crystal & system & functional & remark & Gibbs energy rise at 25 °C (between the two points that set ωB97M-V's barrier) [kJ/mol] \\
\hline
aqueous cleavage of the Si-H bond of SiH(SiH3)2-H (a cluster model of silicon) by acid hydrolysis with H3O⁺ & 3 extra explicit H2O, [etchant] = 1 M, direct route, no adduct & B3LYP-D4/C-PCM & this method missed its lab check; probably too high, as the hydronium must stay beside the bond & 146.2 \\